Simulation summary

Formula & Space group & Case & Theory & Remark & top zone-centre optical mode [cm-1] \\
\hline
MgTiCuZn & F-43m & +3% biaxial strain in the (110) plane & HSE06 & without LO-TO splitting & 286 \\
Co$_{3}$Cs$_{2}$KSe$_{6}$ & C2/m & +2.4% biaxial strain in (100), no Poisson relaxation & HSE06 & without LO-TO splitting & 280 \\
BeCaSSe & P3m1 & - & MACE-MPA-0 (machine-learned potential) & without LO-TO splitting & 494 \\
PbPd$_{5}$ & R32 & - & HSE06 & without LO-TO splitting & 188 \\
WMo2S2Se4 & Cm & -1.2% uniaxial strain along [010] & GFN1-xTB (tight binding) & without LO-TO splitting & 381 \\
Ge$_{2}$Si$_{3}$Sn & P3m1 & - & PBEsol & without LO-TO splitting & 445 \\
I$_{5}$In$_{2}$K$_{3}$ & I4/mmm & - & r2SCAN & without LO-TO splitting & 119 \\
W4TaN5 & P-6m2 & - & MACE-MPA-0 (machine-learned potential) & without LO-TO splitting & 547 \\
Au3TaSSe3 & R3m & - & r2SCAN & without LO-TO splitting & 365 \\
Cd3Hg2Zn3S8 & P3m1 & at 1.5 GPa & HSE06 & without LO-TO splitting & 342 \\
Ag$_{2}$Cu$_{3}$Ta & P4mm & - & EAM (force field) & doubtful: it relaxed to a cell whose proportions differ from the given one's by over 8%; without LO-TO splitting & 220 \\
BaLi$_{2}$MgO$_{8}$V$_{2}$ & P-3 & - & r2SCAN+D3(BJ)-ATM & without LO-TO splitting & 886 \\